First-principles data

magnesium cadmium zinc oxide (MgCdZn2O4) (space group #119), (100)-oriented surface, slab thickness = 6.6 Å by HSE06 → CBM depth below vacuum 3.2 eV
CoFe intermetallic (space group #221) by LDA (VWN) → magnetic moment per atom 2.2 μB/atom [observed: saturation moment per atom 2.4 μB (nearly complete atomic order)]